{"compound": "Ga2In2N3As", "space_group": "Cm", "method": "PBEsol", "ΔHf [eV atom⁻¹]": 0.05}